## cubic CaGd₂O₄ (space group Fd3̄m)
PBE+U results
formation energy: -3.66 eV per atom

## spinel tritin tetranitride (space group Fd3̄m)
GGA-PBE results
remark: doubtful: it includes the strain energy of another functional's geometry
formation energy: 0.36 eV per atom

## FePt3Pd2 (space group Pmmm)
MACE-MPA-0 (machine-learned potential) results
formation energy: -0.12 eV per atom

## orthorhombic ordered Ta₀.₅Nb₀.₅TiSi₄ (space group Amm2)
LDA results
remark: doubtful: it includes the strain energy of another functional's geometry
formation energy: -0.54 eV per atom